DFT results

Crystal  Case  Theory  Result
gaseous AsEt3⁺  doublet, cation of: triethylarsine  ωB97X-D3(BJ)  distance from central As to ligand C 1.925 Å; C-As-C bond angle 111 °
gaseous As(CF3)3  -  PBE0-D3(BJ)  As-C bond length (central atom to ligand) 2.021 Å; partial charge on the central As from IAO population analysis 0.43 e; atoms-in-molecules (AIM) charge of the central As atom 0.97 e